Simulation summary

compound  symmetry  system  method  E_vac − E_VBM [eV]
(0 1 0) Zn2MgSe3 surface  Cc, #9  top layer Zn2Se2, then MgZnSe2, from the bulk band edges  DFT-r2SCAN  6.2
(0 1 -1) RuSrF6 surface  P-1, #2  top layer F, then F, F and SrRu, from the bulk band edges  DFT-r2SCAN  6.9
(1 1 1) B-vanadium pentoxide surface  -  top layer O, then O and O, from the bulk band edges  DFT-HSE06  8.6
(1 0 0) spinel MgY2Se4 surface  -  top layer a half-occupied layer of Mg, then Y2Se4, from the bulk band edges  r²SCAN+rVV10  5.7
(0001) strontium arsenate surface  R-3m, #166  top layer Sr, then 3 O, from the bulk band edges  DFT-HSE06  5.7
C14H10Li2O6  P21/c  (001) surface, ending in H over H, H and O, from the bulk band edges  DFT-HSE06  5.0
YH3  P63cm  (11-20) surface, ending in half a plane of H over 3 H, from the bulk band edges  DFT-r2SCAN  4.5
(0 1 0) AlCuSeS surface  Cc, #9  top layer Cu, then AlSeS, from the bulk band edges  DFT-HSE06  6.2